When the (10-10) wurtzite AlAs surface (6.9 Å thick film) is calculated with DFT (PBEsol), the mean distance to the nearest neighbour is 2.411 Å, the distance between the film's outermost nuclei is 5.148 Å and the shortest distance between two atoms is 2.371 Å.

When the (010) ordered Cd₀.₅Zn₀.₅Te surface [Cm] (11.1 Å thick film) is calculated with r2SCAN meta-GGA, the mean distance to the nearest neighbour is 2.666 Å, the distance between the film's outermost nuclei is 9.474 Å and the shortest distance between two atoms is 2.582 Å.

When the (11-20) surface of Al2AsBi [R3m] (6.4 Å film) is calculated with DFT (PBE), the mean distance to the nearest neighbour is 2.554 Å, the distance between the film's outermost nuclei is 5.141 Å and the shortest distance between two atoms is 2.461 Å.

When the (100) BiIn₅Sb₄ surface [Imm2] (9.3 Å thick film) is calculated with DFT (PBEsol), the mean distance to the nearest neighbour is 2.824 Å, the distance between the film's outermost nuclei is 7.825 Å and the shortest distance between two atoms is 2.803 Å.

When the (10-10) NW surface [P6₃mc] (10.0 Å thick film) is calculated with DFT (PBEsol), the mean distance to the nearest neighbour is 1.986 Å, the distance between the film's outermost nuclei is 8.691 Å and the shortest distance between two atoms is 1.952 Å.

When the (010) orthorhombic Co₂P surface (5.2 Å thick film) is calculated with DFT (PBEsol), the mean distance to the nearest neighbour is 2.181 Å, the distance between the film's outermost nuclei is 3.643 Å and the shortest distance between two atoms is 2.166 Å.

We ran DFT (PBE) on the (11-20) CMoNTa surface [P3m1] (4.4 Å thick film) and found that its mean distance to the nearest neighbour is 2.102 Å, its distance between the film's outermost nuclei is 2.832 Å and its shortest distance between two atoms is 2.080 Å.

When the (11-20) surface of SnGeSTe [R3m] (8.3 Å film) is calculated with DFT (PBEsol), the mean distance to the nearest neighbour is 2.576 Å, the distance between the film's outermost nuclei is 6.354 Å and the shortest distance between two atoms is 2.443 Å.

When the (110) surface of W2GeSi3 [P4mm] (4.6 Å film) is calculated with DFT (PBE), the mean distance to the nearest neighbour is 2.560 Å, the distance between the film's outermost nuclei is 3.300 Å and the shortest distance between two atoms is 2.522 Å.

When a sheet of CdCl2-type Cl₂Co [R-3m] (4 monolayers) is calculated with rev-vdW-DF2, the mean distance to the nearest neighbour is 2.415 Å, the height between the outermost atoms is 19.97 Å and the mean spacing of the layers is 5.759 Å.

When the (111) L12 Fe₃Pt surface [Pm-3m] (4.2 Å thick film) is calculated with DFT (PBEsol), the mean distance to the nearest neighbour is 2.556 Å, the distance between the film's outermost nuclei is 2.119 Å and the shortest distance between two atoms is 2.544 Å.

We ran DFT (PBEsol) on the (10-10) C₂VZr surface [R-3m] (3.6 Å thick film) and found that its mean distance to the nearest neighbour is 2.050 Å, its distance between the film's outermost nuclei is 2.471 Å and its shortest distance between two atoms is 1.947 Å.

We ran r2SCAN meta-GGA on the (0001) Nb₃S₄ surface [P6₃/m] (5.0 Å thick film) and found that its mean distance to the nearest neighbour is 2.408 Å, its distance between the film's outermost nuclei is 4.151 Å and its shortest distance between two atoms is 2.310 Å.

When the (010) ordered Ta₀.₅Nb₀.₅P surface [Pc] (9.4 Å thick film) is calculated with DFT (PBEsol), the mean distance to the nearest neighbour is 2.462 Å, the distance between the film's outermost nuclei is 8.405 Å and the shortest distance between two atoms is 2.363 Å.

When the (100) HfNbO₄ surface [I-4m2] (4.0 Å thick film) is calculated with DFT (PBEsol), the mean distance to the nearest neighbour is 1.936 Å, the distance between the film's outermost nuclei is 2.357 Å and the shortest distance between two atoms is 1.850 Å.

We ran DFT (PBEsol) on the (110) surface of chalcopyrite AgGaS2 [I-42d] (8.0 Å film) and found that its mean distance to the nearest neighbour is 2.291 Å, its distance between the film's outermost nuclei is 7.020 Å and its shortest distance between two atoms is 2.168 Å.